Simulation summary

Crystal & Case & Method & Remark & Result \\
\hline
180° DW on (010) in o-Hf0.982Si0.018O2 (Pca21) & tetragonal distortion of opposite sign in the two domains, polar layers at the same height, Pbca locally, 1 random configuration, cell size 168 sites & r2SCAN on r2SCAN+rVV10 geometries & not checked against measurements & domain wall energy -21 mJ/m² \\
the 180° domain wall on (110) in polar orthorhombic (Pca21) Hf0.75Zr0.25O2 & a twin that exchanges a and b, by the operation (b,-a,-c), cations ordered with one Zr in each 12-atom cell & HSE06 on r2SCAN+rVV10 geometries & not checked against measurements; the cell's two walls differ & domain wall energy 504.8 mJ/m²; areal energy barrier for the whole domain wall to move by one step, oxygen not leaving its cation tetrahedron 93.3 mJ/m² \\
180° DW on (010) in o-Hf0.750Zr0.250O2 (Pca21) & tetragonal distortion of opposite sign in the two domains, polar layers at the same height, Pbca locally, 1 random configuration, cell size 168 sites & HSE06 on r2SCAN+rVV10 geometries & not checked against measurements & domain wall energy -17 mJ/m² \\